Simulation summary

formula  symmetry  functional  result
Nd$_{3}$NiGaSe$_{7}$  #173  r2SCAN meta-GGA  electron mass (in the ab plane) 6.0 m_e; electron mass (along c) 5.0 m_e
Ag3Se2  P-421m  HSE06 hybrid DFT  calculated band gap 0.00 eV
PaPuO4  I41/amd  r2SCAN meta-GGA  electron density of states mass 4.5 m_e; effective density of conduction states at 300 K 2.4e+20 per cm³; distance to the next conduction band of its spin 0.05 eV; distance to the conduction bottom of the other spin 0.25 eV; hole mass 8.7 m_e; hole density of states mass 12 m_e
Cm(CN$_{2}$)F  #63  r2SCAN meta-GGA  calculated least direct gap 3.16 eV